Task: estimate the PW91 result for SmO (F-43m) (at 12 GPa).
Answer: magnetization M 2.99 μ_B/atom

Q: What does DFT-PBE give for Hf4Ni3As6P2 (P-4m2)?
A: The magnetization M is 0.00 μ_B/atom.

Q: What does DFT-PBE give for NiMgO2 (C2/m, No. 12) (under biaxial strain of +1.5% in the (001) plane, other dimensions fixed) (remark: doubtful)?
A: The magnetization M is 0.17 μ_B/atom.

Q: What does DFT-r2SCAN give for Ni4Pt2Fe (R-3m, No. 166) (-2.4% biaxial strain parallel to (0001))?
A: The magnetization M is 0.97 μ_B/atom.

Q: What does revPBE give for MoCoSi (F-43m)?
A: The magnetization M is 0.23 μ_B/atom.

Q: What does DFT-PBE give for NiCo7Fe8 (P4/mmm, No. 123) (-1% biaxial strain parallel to (001))?
A: The magnetization M is 2.23 μ_B/atom.

Task: estimate the revTPSS result for MnSiCO (Cm, No. 8) (-0.75% biaxial strain parallel to (001)).
Answer: magnetization M 0.00 μ_B/atom

Task: estimate the DFT-PBE result for MnCdCu2Cl6 (R3, No. 146).
Answer: magnetization M 0.50 μ_B/atom

Task: estimate the DFT-PBE result for gamma-HMnO2 (P21/c) (+0.75% shear strain between [100] and [010]).
Answer: magnetization M 0.00 μ_B/atom

Q: What does DFT-r2SCAN give for FeAgGeO4 (P6222, No. 180)?
A: The magnetization M is 0.24 μ_B/atom.

Q: What does DFT-r2SCAN give for MnTe (P63/mmc) (at 3 GPa)?
A: The magnetization M is 0.00 μ_B/atom.

Task: estimate the DFT-r2SCAN result for SrMnAs2O7 (P-1).
Answer: magnetization M 0.00 μ_B/atom

Q: What does rev-vdW-DF2 give for MnFe (Pm-3m, No. 221)?
A: The magnetization M is 1.51 μ_B/atom.

Task: estimate the DFT-PBE result for Sn3Fe13 (Pm-3m, No. 221).
Answer: magnetization M 1.78 μ_B/atom

As measured, FeRh (Pm-3m) has a saturation moment per atom of 1.85 μB (CsCl-type, polycrystal, 52.0 at.% Rh; high-temperature ferromagnetic phase, extrapolated to 0 K, magnetization).
Q: What does SCAN give for CsCl-type FeRh?
A: The magnetization M is 2.19 μ_B/atom.

Task: estimate the DFT-PBEsol result for CdCoO2 (P-4m2) (+0.5% uniaxial strain along [110]).
Answer: magnetization M 0.00 μ_B/atom

Task: estimate the RPBE result for Ag2NiPd (Pmmm, No. 47) (-0.8% biaxial strain parallel to (010)).
Answer: magnetization M 0.12 μ_B/atom

Q: What does DFT-r2SCAN give for ZnFe2K2O4 (C2/c, No. 15)?
A: The magnetization M is 0.00 μ_B/atom.

Task: estimate the PBE+U result for Mn11ZnO16 (C2).
Answer: magnetization M 0.18 μ_B/atom

Task: estimate the LAK result for Ba2BiIrO6 (Fm-3m).
Answer: magnetization M 0.20 μ_B/atom

Task: estimate the DFT-r2SCAN result for CoCu2SiS4 (I-42m, No. 121) (remark: not the ground state).
Answer: magnetization M 0.38 μ_B/atom

Task: estimate the DFT-PBEsol result for MnCuRbS2 (I-4m2, No. 119) (+0.5% biaxial strain parallel to (100)).
Answer: magnetization M 0.00 μ_B/atom

Task: estimate the DFT-PBE result for V2TaCN2 (P3m1, No. 156) (fixed TaNb2CN2 cell).
Answer: magnetization M 0.03 μ_B/atom

Task: estimate the DFT-PBE result for Fe3AsO7 (R3m).
Answer: magnetization M 1.36 μ_B/atom

Task: estimate the DFT-PBEsol result for RuZrSr2O6 (C2/m, No. 12) ([100] axis strained uniaxially by +0.75%).
Answer: magnetization M 0.20 μ_B/atom

Q: What does DFT (LDA) give for ZnV2O4 (I41/amd) (+2.4% uniaxial strain along [110])?
A: The magnetization M is 0.00 μ_B/atom.

Task: estimate the DFT-PBE result for manganese dioxide (Pnnm, No. 58) ([001] axis strained uniaxially by +3%).
Answer: magnetization M 0.00 μ_B/atom

Task: estimate the BLYP result for VNi2AlO6 (R3).
Answer: magnetization M 0.40 μ_B/atom

Q: What does DFT-r2SCAN give for Na3BiCo2O6 (C2/m)?
A: The magnetization M is 0.50 μ_B/atom.

Q: What does DFT-PBE give for AlFeLa2O6 (P4/mmm, No. 123) (remark: doubtful)?
A: The magnetization M is 0.25 μ_B/atom.

Q: What does DFT-PBE give for CoAgCs2F6 (Fm-3m, No. 225)?
A: The magnetization M is 0.34 μ_B/atom.

Q: What does LAK give for ReMg4N4 (P-43m, No. 215) (+3% biaxial strain parallel to (001))?
A: The magnetization M is 0.00 μ_B/atom.